## Ti₂W₃ [R3̄m], +1% biaxial strain in the (0001) plane
EAM (force field) results
min. optical phonon freq. at Γ (imag. as negative): 126.2 cm-1

## RuNi₃Si₈ [Pm3̄m]
DFT-PBEsol results
min. optical phonon freq. at Γ (imag. as negative): 149.2 cm-1
electron-phonon coupling strength λ: 0.234
electron mean free path at 300 K: 16.75 nm

## TaW₃ [Immm], +1% biaxial strain in the (001) plane
EAM (force field) results
min. optical phonon freq. at Γ (imag. as negative): 117.5 cm-1

## InGa₂Al₂As₅ [I4̄m2]
DFT-r2SCAN results
min. optical phonon freq. at Γ (imag. as negative): 53.74 cm-1